Simulation summary

Compound & Case & Functional & Remark & Ligand uptake energy (negative = exothermic) [eV] \\
\hline
α-AlF3, (11-20) surface & reaction Al* + F* + SiCl4(g) → AlCl* + SiFCl3(g) at a top Al atom (originally bonded to 5 F), surface unit cell of 1.39 nm² & ωB97M-V//r2SCAN+rVV10 & not checked against measurements & -0.28 \\
(100) facet of HfF4 & reaction Hf* + F* + C2H6(g) → Hf(C2H5)* + HF(g) at a top Hf atom (originally bonded to 6 F), surface unit cell of 1.52 nm² & HSE06-D3(BJ)//r2SCAN+rVV10 & not checked against measurements & 2.08 \\
HfF4(100) carrying one additional HfF4 formula unit & reaction Hf(PMe3)* + PMe3(g) → Hf(PMe3)2* at the added Hf atom (originally bonded to 6 F), surface unit cell of 1.52 nm² & rev-vdW-DF2//r2SCAN+rVV10 & not checked against measurements; a state may be metastable & -1.12 \\
fluorinated m-ZrO2(-111) with 18.0 F/nm² & reaction Zr(HCOO)2* + F* + HCOOH(g) → Zr(HCOO)3* + HF(g) at a top Zr atom (originally bonded to already come out onto the surface, 6.4 Å from its site, and has 6 F), reconstructed surface, 1.33 nm² cell & RPBE//r2SCAN+rVV10 & not checked against measurements; includes a rearrangement of the surface; the surface has many rebuilt forms, and lower ones may exist; the surface is metastable, as it has a lower form & 0.64 \\
BaF2(111) & reaction Ba* + F* + Al(CH3)3(g) → Ba(CH3)* + AlF(CH3)2(g) at a top Ba atom (originally bonded to 7 F), 1.48 nm² cell & r2SCAN+rVV10 & not checked against measurements & 1.01 \\
(001) facet of CuCl2 & reaction Cu(CH3)* + Cl* + CH4(g) → Cu(CH3)2* + HCl(g) at a top Cu atom (originally bonded to 4 Cl), surface unit cell of 1.67 nm² & HSE06-D3(BJ)//r2SCAN+rVV10 & not checked against measurements; a lower magnetic state may exist; a state may be metastable; an electron also moves, which the equation doesn't show; its electronic state is in doubt & 1.60 \\
fluorinated α-Al2O3(0001), with 10.2 F per nm² & reaction Al* + F* + SiBr4(g) → AlBr* + SiFBr3(g) at a top Al atom (originally bonded to 3 F and 3 O), in a rebuilt form of the surface, 1.37 nm² cell & ωB97M-V//r2SCAN+rVV10 & not checked against measurements; the starting site has a lower form; the surface has many rebuilt forms, and lower ones may exist & -0.30 \\
GaF3(01-12) surface at a six-coordinate site & reaction GaCl* + F* + HCl(g) → GaCl2* + HF(g) at a top Ga atom (originally bonded to 6 F), surface unit cell of 2.01 nm² & ωB97M-V//r2SCAN+rVV10 & not checked against measurements; a state may be metastable & 0.19 \\
fluorinated monoclinic ZrO2(-111), with 18.0 F per nm² & reaction Zr* + TMEDA(g) → Zr(TMEDA)* (TMEDA = tetramethylethylenediamine) at a top Zr atom (originally bonded to already come out onto the surface, 6.4 Å from its site, and has 6 F), in a rebuilt form of the surface, 1.33 nm² cell & RPBE//r2SCAN+rVV10 & not checked against measurements; the surface has many rebuilt forms, and lower ones may exist; the surface is metastable, as it has a lower form & 0.34 \\
fluorinated β-Ga2O3(010), with 11.6 F per nm² & reaction Ga* + F* + H(Me2amd)(g) → Ga(Me2amd)* + HF(g) (Me2amd = N,N'-dimethylacetamidinate) at a top Ga atom (originally bonded to 3 F and 2 O), 1.37 nm² cell & RPBE//r2SCAN+rVV10 & not checked against measurements; the surface is metastable, as it has a lower form & -0.37 \\
ScF3(100) slab at its fivefold-coordinated site & reaction Sc(CH3)2* + F* + CH4(g) → Sc(CH3)3* + HF(g) at a top Sc atom (originally bonded to 5 F), surface unit cell of 1.62 nm² & r2SCAN+rVV10 & not checked against measurements & 2.81 \\
(10-14) facet of NiCl2 & reaction Ni* + TMEDA(g) → Ni(TMEDA)* (TMEDA = tetramethylethylenediamine) at a top Ni atom (originally bonded to 5 Cl), surface unit cell of 1.44 nm² & RPBE//r2SCAN+rVV10 & not checked against measurements & -0.04 \\
(100) face of β-ZrF4 & reaction Zr* + F* + SiCl4(g) → ZrCl* + SiFCl3(g) at a top Zr atom (originally bonded to 6 F), surface unit cell of 1.54 nm² & r2SCAN+rVV10 & not checked against measurements & -0.29 \\
(10-10) facet of LaCl3 & reaction La* + Cl* + CH3COOH(g) → La(CH3COO)* + HCl(g) at a top La atom (originally bonded to 8 Cl), surface unit cell of 1.96 nm² & RPBE//r2SCAN+rVV10 & not checked against measurements & -0.19 \\
fluorinated bixbyite Y2O3(111) with 3.1 F/nm² & reaction Y* + F* + HCOOH(g) → Y(HCOO)* + HF(g) at a top Y atom (originally bonded to 3 O and 3 F), surface unit cell of 1.94 nm² & HSE06-D3(BJ)//r2SCAN+rVV10 & not checked against measurements; a state may be metastable & 0.12 \\
(001) facet of SnF4 & reaction SnCl2* + F* + HCl(g) → SnCl3* + HF(g) at a top Sn atom (originally bonded to 6 F), surface unit cell of 1.65 nm² & r2SCAN+rVV10 & not checked against measurements; a state may be metastable & 0.46 \\